Computed values

Crystal, Space group, Theory, Formation energy [eV per atom]
Sc2OsB2, #65, r2SCAN, -0.65
TlPdTe, Pnma, r2SCAN, -0.27
ZrPtGe, P63mc, r2SCAN, -1.05
YSc2Zr2N5, #166, r2SCAN, -2.05